Calculated properties

Compound, Symmetry, Case, Method, Remark, Result
NiAs-type NbS, -, uniaxial [11-20] strain of -2.25%, PBEsol+DMFT, -, long-time d-shell moment in the paramagnet (maximum over sites) 0.137 μB; maximum short-time (τ = 0) d-shell moment 1.692 μB; effective mass enhancement 1.124
La2PtSb2, P6_3/mmc, -, MS0, doubtful: it includes the strain energy of another functional's geometry, formation energy -1.3 eV atom⁻¹
Ni2TiW5, P-4m2, -, hybrid DFT (HSE06), -, formation energy 0.2 eV atom⁻¹
Al2AuCuSe4, I-4, pressure: 1 GPa, HSEsol, -, calculated band-gap energy 1.7 eV
Co5PtCu, I4mm, +0.75% shear strain between [110] and [001], CHGNet 0.3.0 (machine-learned potential), -, total energy per atom referenced to zero strain 0.195 meV atom⁻¹; σ_shear 0.699 GPa
HfFe2Pd9, P4/mmm, -, DFT (PBEsol), -, K0 199 GPa
C-type Lu2O7Si2, -, -, MACE-MPA-0 (machine-learned potential), -, formation energy -3.5 eV atom⁻¹
NaAgMnTe2, Cm, at 1 GPa, DFT (r2SCAN), -, distance from manganese to the furthest atom in its first coordination sphere 3.134 angstrom; dilatation ΔV/V -3.222 %
Al4Co3Rh, P4/mmm, -, MACE-MPA-0 (machine-learned potential), -, elastic constant C44 129.4 GPa; Poisson's ratio (Voigt–Reuss–Hill average) 0.258; polycrystalline P-wave velocity 7.151 km s⁻¹; S-wave velocity of the polycrystalline material 4.084 km s⁻¹; Debye temperature derived from elastic moduli 588.7 K
TiRh3, Pm-3m, +2.4% biaxial strain in the (110) plane, DFT (LDA), "doubtful: the k-mesh, or the interpolation on it, may be too coarse", "near-Fermi-level density of states (DOS, window half-width ≈ 0.2 eV) 1.023 states/eV per atom"
AlNb4, Fmmm, -, optB88-vdW, -, "near-Fermi-level density of states (DOS, window half-width ≈ 0.2 eV) 0.986 states/eV per atom"
AgO5S2, C2/c, -, r2SCAN+D3(BJ), -, formation energy -1.0 eV atom⁻¹